Calculated properties

SevenNet-l3i5 (machine-learned potential) gives Mg2 Ti1 Zn1 in P4/mmm, #123 a G_Hill of 27.20 GPa, a polycrystalline Young's modulus (Hill) of 71.37 GPa, an elastic stiffness coefficient c11 of 80.61 GPa, an elastic stiffness coefficient c12 of 59.38 GPa, an elastic stiffness coefficient c13 of 50.04 GPa and an elastic stiffness coefficient c33 of 89.14 GPa.

PBEsol predicts that Ca3WO6 in Fm-3m (remark: doubtful) has an effective mass of electrons of 0.83 m0.

LDA gives Ba1 O2 Pb1 in P4/mmm, #123 a harmonic mean of the directional hole effective masses of 0.131 m0, a G_Hill of 42.61 GPa, a polycrystalline Young's modulus (Hill) of 111.7 GPa, an elastic stiffness coefficient c11 of 147.8 GPa and an elastic stiffness coefficient c12 of 86.23 GPa.

PBEsol gives Cs2 I6 Ru1 in Fm-3m, #225 (remark: doubtful: the smearing may have much effect on the result) a net spin moment of 0.22 μ_B/atom.

r2SCAN+D4 gives Al4 As1 N1 P2 in Pmm2, #25 a near-Fermi-level density of states (DOS, window half-width ≈ 0.2 eV) of 0.013 states/eV per atom.

v2-sregTM gives V2MoO8 in Cmm2 a harmonic mean of the directional hole effective masses of 1.958 m0 and a median photon energy hν for optical transitions of 4.528 eV.

r2SCAN predicts that KRbSe2O8F2 in P1 (-2% biaxial strain in the (010) plane) has a unit-cell edge length a of 5.410 Å, a b of 5.979 Å, a lattice parameter c of 7.464 Å, a D_calc of 3.326 g/cc, a ⟨dNN⟩ of 1.735 Å and a shortest bond length from Rb to its first coordination sphere of 2.774 Å.

r2SCAN gives Cu4 Lu1 O8 Y1 in I-4, #82 a ΔHf of -1.93 eV/atom.

MACE-MPA-0 (machine-learned potential) predicts that Cu4 Pb4 S1 Se4 Te1 in P-1, #2 has a ΔHf of -0.30 eV/atom.

LDA gives Hf1 Ru5 Si4 in P4/mmm, #123 a V/N of 12.9 Å³/atom.

r2SCAN gives B2 Fe5 Pd1 in Immm, #71 a D_calc of 7.841 g/cc, a ⟨dNN⟩ of 2.143 Å, a unit-cell edge length a of 2.970 Å, a b of 5.385 Å, a lattice parameter c of 10.79 Å and a Fe-site bond distance averaged over the first neighbor shell of 2.084 Å.

LDA predicts that In2S2Se in R-3m (on the lattice of Sb2S2Se) (remark: doubtful: it relaxed to a cell whose proportions differ from the given one's by over 8%) has a G_Hill of 17.50 GPa, a polycrystalline Young's modulus (Hill) of 41.33 GPa, an elastic stiffness coefficient c11 of 97.93 GPa, an elastic stiffness coefficient c12 of 28.82 GPa, an elastic stiffness coefficient c13 of 7.98 GPa and an elastic stiffness coefficient c33 of 10.45 GPa.

rVV10 gives C8H7NSe2 in P21, #4 (remark: doubtful) a harmonic mean of the directional hole effective masses of 4.158 m0.

WC gives Co1 La1 O3 in Imma, #74 (at 3 GPa) a near-Fermi-level density of states (DOS, window half-width ≈ 0.2 eV) of 0.735 states/eV per atom, a spin polarisation in the vicinity of the Fermi level of -66.60 % and a largest local spin magnetic moment μ_spin of 1.036 μB.

SevenNet-l3i5 (machine-learned potential) predicts that Cu6 Ni1 in C2/m, #12 (+0.75% uniaxial strain along [010]) has a ΔE vs. the undeformed cell of 0.231 meV per atom and a σ_uniaxial (tensile > 0) of 0.846 GPa.

MS1 predicts that Cu3 Mo3 Rh2 in R32, #155 has a ΔHf of 0.17 eV/atom.